Simulation summary

crystal, space group, system, theory, result
hexagonal perovskite Ba5Ta4O15, -, "substitutional niobium impurity at the barium site (site 1 of 3), 1 out of 5", DFT (PBEsol), "lattice parameter a 5.705 angstrom; unit cell dimension c 11.94 angstrom; ⟨dNN⟩ (dopant site, 12-fold coordination) 2.725 angstrom; atomic volume change ΔΩ/Ω0 -0.995 %"
Ba3 La1 Te4, Cmmm, "substitutional calcium impurity at the barium site (site 1 of 2), 1 out of 12", DFT (r2SCAN), "lattice parameter a 9.735 angstrom; lattice parameter b 13.72 angstrom; unit cell dimension c 4.830 angstrom; ⟨dNN⟩ (dopant site, 6-fold coordination) 3.408 angstrom; atomic volume change ΔΩ/Ω0 -1.445 %"